Simulation summary

Within r2SCAN, bcc Mo(211) roughened by 0.5 monolayer of its own atoms on random lattice sites and then with 4.1 Cl atoms per nm², deposited at random and annealed (mean of 2 samples, 146 Å² surface cell) is found to have a mean Mo-Cl bond length between added atoms and the substrate of 2.56 Å.